DFT results

formula & space group & theory & remark & energy of mixing from Ag2MoO4 and Ag2WO4 in the Fd-3m structure [meV/atom] \\
\hline
Ag4MoWO8 & F-43m & GGA-PBEsol & doubtful: the cell and its end members may not have kept one structure & -0.323 \\